Simulation summary

wurtzite GaN in P63mc, Mn on Ga's site next to a vacancy of Ga, charge +1, spin 2, about C1 symmetry, nucleus: Ga with 4 N at 1.93 to 1.97 Å, 6.1 Å from the atom with the most spin by HSE06 (remark: a state with opposed spins is lower; the ground state is unsure; the isotropic part lacks core polarization) → isotropic ⁶⁹Ga hyperfine coupling a -23.4 MHz, axial ⁶⁹Ga hyperfine coupling b (A∥ = a + 2b) 0.19 MHz
beta-Ga2O3 in C2/m, In on Ga's site next to Zn on Ga's site, charge 0, spin 1/2, on the Ga site with 4 O at a mean 1.84 Å and the Ga site with 6 O at a mean 2.00 Å, about Cs symmetry, nucleus: Ga with 6 O at 1.88 to 2.10 Å, 4.35 Å from the atom with the most spin, mean of 2 alike by HSE06 (remark: the isotropic part lacks core polarization) → isotropic ⁶⁹Ga hyperfine coupling a -3.70 MHz, axial ⁶⁹Ga hyperfine coupling b (A∥ = a + 2b) 0.30 MHz